DFT results

[r2SCAN+rVV10] Al4Se3 (#58): mass per unit volume = 3.77 g/cm³, energy above the convex hull of competing phases = 255 meV per atom, cohesive energy E_c = 3.75 eV/atom
[r²SCAN] O14Ti11 (#12): mass per unit volume = 4.98 g/cm³, energy above the convex hull of competing phases = 62 meV per atom, cohesive energy E_c = 6.61 eV/atom, total density of states (TDOS) at E_F = 0.34 per eV per atom
[r²SCAN] Hf2O5Se2Tb2 (#139): mass per unit volume = 7.99 g/cm³, energy above the convex hull of competing phases = 21 meV per atom
[r²SCAN] Ba3MgTa2O9 (P-3m1): mass per unit volume = 7.62 g/cm³, energy above the convex hull of competing phases = -69 meV per atom, cohesive energy E_c = 6.58 eV/atom; vs expt.: density = 7.637 g/cm³ (perovskite, theoretical density from lattice constants)
[r²SCAN] Al5Ir (#140): mass per unit volume = 5.47 g/cm³, energy above the convex hull of competing phases = 10 meV per atom, cohesive energy E_c = 4.68 eV/atom, total density of states (TDOS) at E_F = 0.26 per eV per atom
[r²SCAN] LiErS2 (R-3m): mass per unit volume = 4.97 g/cm³, energy above the convex hull of competing phases = -65 meV per atom
[r2SCAN+rVV10] La3NZn (#62): mass per unit volume = 6.46 g/cm³, energy above the convex hull of competing phases = -34 meV per atom, cohesive energy E_c = 4.65 eV/atom, total density of states (TDOS) at E_F = 0.39 per eV per atom
[r²SCAN] stannite CuInSe4Zn2: mass per unit volume = 5.49 g/cm³, energy above the convex hull of competing phases = 5 meV per atom, cohesive energy E_c = 3.12 eV/atom